First-principles data

Q: What does r2SCAN+rVV10 give for antipolar orthorhombic (Pbca) ZrO2 with Y on 6.25% of the cation sites and Ta on 6.25% of the cation sites (clamped to the polar phase's (001) plane at +2% biaxial strain, in its own lowest orientation, one quasi-random Zr28Y2Ta2O64 cell) (remark: not checked against measurements)?
A: The energy relative to the polar orthorhombic Pca2_1 film is -18.1 meV per formula unit.